DFT results

cubic ScZrRu2 (#225); PBEsol+DMFT; long-time d-shell moment in the paramagnet (maximum over sites): 0.055 μ_B; largest instantaneous d-shell magnetic moment: 1.441 μ_B; mass enhancement m*/m: 1.059
CoSbS (Pca21); PBEsol+DMFT; long-time d-shell moment in the paramagnet (maximum over sites): 0.040 μ_B; largest instantaneous d-shell magnetic moment: 1.343 μ_B
rhombohedral MgMn6Se5Te2 (#160), same cell size and shape as MgZn6Se5Te2; PBEsol+DMFT; long-time d-shell moment in the paramagnet (maximum over sites): 4.777 μ_B; largest instantaneous d-shell magnetic moment: 4.800 μ_B
trigonal V3S5Se (#156), same cell size and shape as Mo3S5Se; PBEsol+DMFT; long-time d-shell moment in the paramagnet (maximum over sites): 0.495 μ_B; largest instantaneous d-shell magnetic moment: 1.829 μ_B; mass enhancement m*/m: 1.503